Computed values

cleavage of the Si–Si bond in the Si cluster model SiH(SiH₃)₂-SiH₃ by aqueous OH⁻, 3 additional explicit water molecules, 1 M etchant, associative mechanism by LC-ωPBE-D3(BJ)/SMD//B3LYP-D4 (remark: this method missed its lab check; the change with temperature is unreliable) → lg(k/s⁻¹) per bond from Eyring theory at 80 °C and c(etchant) = 1 mol/L 0.3
interstitial Ag in amorphous In₂O₃, charge state +1, E_F at midgap, averaged over the lowest-energy site of each cell by PBEsol on r2SCAN geometries (remark: not checked against measurements; a learned potential made the glass) → formation energy in the Ag-rich limit (bulk Ag reference) 0.24 eV, dissolution energy with respect to a free Ag atom -2.85 eV
amorphous form of InGaZnO₄, O atom (bonded to 2 In and 2 Zn; 3.50 Å from the defect) at an O vacancy (charge +2; the missing O was bonded to 1 In, 1 Ga and 2 Zn; nearest metals Zn at 1.9 Å, Ga at 2.0 Å, Zn at 2.4 Å, In at 2.5 Å and Ga at 3.2 Å) by HSE06 on r2SCAN geometries (remark: such values missed their lab check; a learned potential made the glass) → nuclear quadrupole coupling constant C_Q of ¹⁷O 4.18 MHz
SiH₃-GeH₃ + OH⁻ + N(CH₃)₄⁺ reaction (aqueous, Si-Ge cleavage, SiGe cluster model), 3 more waters included explicitly, 1 mol dm⁻³ etchant with its components already associated, proceeds associatively by ωB97M-V/SMD//B3LYP-D4 (remark: this method missed its lab check; the change with temperature is unreliable; ωB97M-V's barriers for Ge and SiGe are far above those from measured etch rates) → Gibbs free energy barrier at 80 °C (largest rise from the reactants or any preceding minimum) 56.0 kJ mol⁻¹, log10 k (Eyring, per bond, k in s⁻¹, 80 °C, 1 M preassociated etchant) 4.6
monoclinic (P21/c) Hf0.25Zr0.75O2 with Ca on 6.25% of the cation sites and compensating vacancies on 3.12% of the O sites, stress-free, one quasi-random Zr23Hf7Ca2O62 cell by r2SCAN+rVV10 → Bader charge of Ca (average) 1.58 e, Bader charge of Zr (average) 2.67 e, Bader charge of Hf (average) 2.72 e, Bader charge of O (average) -1.35 e
CuAu-type In₀.₅Ga₀.₅As, pair made of In-site Sn and a Ga vacancy defect, In and Ga in alternate (001) planes (the real alloy is mostly random), charge -2, atom: Sn with 4 As at 2.59 to 2.65 Å, part of the defect by r²SCAN → net Bader charge on Sn in the ground state 0.77 e
zircon-type O₄SiZr, Si-site Al, q = +1, S = 1, approximate C2 symmetry by HSE (remark: a lower, rearranged state exists) → summed spin population Σρ(Al) -0.01 electrons, summed spin population Σρ(O) 2.05 electrons, summed spin population Σρ(Si) -0.01 electrons, summed spin population Σρ(Zr) -0.04 electrons
SeZn [F4̄3m], stretched along [110], otherwise unconstrained by RPBE → true stress at 15% elongation 6.88 GPa, true stress at 17.5% elongation 7.32 GPa, true stress at 20% elongation 7.61 GPa, true stress at 22.5% elongation 7.78 GPa, true stress at 25% elongation 7.83 GPa, true stress at 27.5% elongation 7.78 GPa